CuPt-ordered GaAs0.5P0.5(11-20) surface [R3m]; r²SCAN; ionization energy 5.31 eV
PdBaS(111) surface [P213]; GGA-PBEsol; surface energy 0.60 J/m2
SrCoS2O8 [R-3]; r2SCAN+U (remark: the magnetic order is undecided); net magnetic moment 0.25 μB/atom
1T-TiSe2 [P-3m1]; r2SCAN+D4; bulk modulus 33 GPa
SnCdK2TeSeS2 [P1]; r2SCANh, of the electrons alone, at long wavelengths; birefringence 0.346; refractive index 2.211
ZnMgGe [P4/nmm]; r²SCAN; volume 17.9 Å³/atom
CdSrO2 [R-3m]; r²SCAN; calculated least direct gap 2.74 eV
D019 Ir3W, spin-orbit: if heavy; the Boltzmann equation for a metal (r2SCAN, scaled by Ziman's formula, with PBEsol's spin-orbit correction); phonon-limited resistivity at 77 K by Ziman's formula in r2SCAN, with any correction for spin-orbit coupling 3.24 μΩ cm